crystal & case & functional & remark & adsorption energy (negative if bound) [eV] \\
\hline
Hf(MeCp)2Me(OMe) adsorbed on amorphous SiO2 with 4.1 Si-CH3 per nm² & coverage 0.69 per nm², intact & RPBE-D3//r²SCAN+rVV10 & not checked against measurements; one small patch, and a learned potential made the glass & -0.76 \\